We ran anisotropic Eliashberg theory in r2SCAN on La3YSi8 in P-4m2 (spin-orbit: if heavy) and found that its Tc (anisotropic Eliashberg, r2SCAN, any SOC correction included) is 2.6 K.
When the CaHf(BO3)2 (10-17) surface in R-3 is calculated with r2SCAN meta-GGA, the γ_surf is 0.93 J/m².
We ran r2SCAN meta-GGA on the Tl2Pb2Zr2TaNbO12 (110) surface in Pm and found that its γ_surf is 0.80 J/m².
We ran r2SCAN meta-GGA on KTlRe2O8 in Pmn21 and found that its net spin moment is 0.00 μB/atom.
When SiB4O8 in C2 is calculated with r2SCAN meta-GGA, the volume is 8.1 Å³/atom.
When Ca5Hg6O11 in Cmcm is calculated with r2SCAN0, of the electrons alone, at long wavelengths, the n is 1.736 and the optical anisotropy Δn is 0.112.
We ran r2SCAN meta-GGA on Rb2GaAlSn4 in P2_1 and found that its BTE-calculated LTC along the a axis at 300 K using r2SCAN is 0.99 W m⁻¹ K⁻¹, its lattice thermal cond. κ_latt ∥ b (T = 300 K, r2SCAN, Boltzmann eq.) is 1.01 W m⁻¹ K⁻¹, its lattice contribution to the c-axis thermal conductivity at 300 K from Boltzmann transport theory at the r2SCAN level is 0.70 W m⁻¹ K⁻¹, its r2SCAN BTE mean free path Λ50 at 50% thermal conductivity accumulation at 300 K is 24.6 nm, its isotopically pure average lattice thermal conductivity at 300 K (r2SCAN, BTE) is 0.90 W m⁻¹ K⁻¹ and its four-phonon contribution to the total scattering rate of heat-carrying phonons at 300 K (BTE, r2SCAN) is 10.0 %.
When Pb2TiO6 in P42/mnm is calculated with r2SCAN+U, the net spin moment is 0.00 μB/atom.
We ran r2SCAN meta-GGA on Ti4RuOs3 in R-3m and found that its ΔHf is -0.81 eV/atom.
We ran r2SCAN+rVV10 on Ac2PbSe in I41/amd and found that its volume is 36.2 Å³/atom.
We ran r2SCAN meta-GGA on RuAsSe in Pc (carriers: holes, per-atom: 0.1) and found that its superconducting critical temperature Tc at a hole concentration of 0.1 per atom in r2SCAN is 12.2 K, its superconducting critical temperature Tc at a hole doping of 0.1 per atom (anisotropic theory, r2SCAN) is 12.5 K, its r2SCAN electron-phonon coupling constant λ at a doping of 0.1 holes per atom is 0.95 and its logarithmic average phonon frequency ω_log at 0.1 holes per atom in r2SCAN is 16.2 meV.
We ran r2SCAN meta-GGA on MgAlB4 in P6/mmm (spin-orbit: if heavy) and found that its 300 K resistivity of 8-nm-wide square nanowires from r2SCAN, corrected for spin-orbit interaction where applicable is 17.6 μΩ·cm.
When RbPd5Sb3 in Cmcm is calculated with r2SCAN meta-GGA, the bulk modulus K is 86 GPa.
We ran HSE06 hybrid DFT on In2SnS in I-42d and found that its calculated smallest direct band-gap energy Eg,dir is 0.21 eV and its crystallographic density Dx is 5.09 g cm⁻³.
When SrMgH4 in Cmc2_1 is calculated with r2SCAN+rVV10, the net spin moment is 0.00 μB/atom.
When Cs5KTi2O7 in Pc is calculated with r2SCAN meta-GGA, the volume is 23.3 Å³/atom.
When NaZr2N3 in P-3m1 is calculated with HSE06 hybrid DFT, the net spin moment is 0.00 μB/atom.
When MgNiTe in F-43m is calculated with r2SCAN meta-GGA, the net spin moment is 0.00 μB/atom.
When Cu3PaSe4 in P-43m is calculated with HSE06 hybrid DFT, the net spin moment is 0.00 μB/atom.
We ran r2SCAN meta-GGA on ScAlO3 in C2/m and found that its crystallographic density Dx is 3.55 g cm⁻³, its energy relative to competing phases is 30 meV/atom and its E_coh per atom is 6.78 eV/atom. As measured, ScAlO3 (perovskite, Pnma) has a density of 4.28 g/cm³.
When Cs4Hg3ZnGa4Te12 in C2/c is calculated with HSE06 hybrid DFT, the calculated smallest direct band-gap energy Eg,dir is 1.81 eV.
When Bi3O3S in P-31m is calculated with r2SCAN, intrinsic part, bands filled at 300 K, the spin-Hall conductivity (SHC) at the r²SCAN level is -280 ħ/e S/cm and the unconventional spin Hall conductivity (r²SCAN, spin polarisation along the spin flow) is 135 ħ/e S/cm.
We ran r2SCAN+rVV10 on CdZnSb4 in P212121 and found that its r2SCAN Boltzmann-transport lattice thermal conductivity κl along the best-conducting direction at 300 K is 3.52 W m⁻¹ K⁻¹.
When Cs3H2I in P-3m1 is calculated with r2SCAN+rVV10, the calculated band-gap energy is 2.95 eV.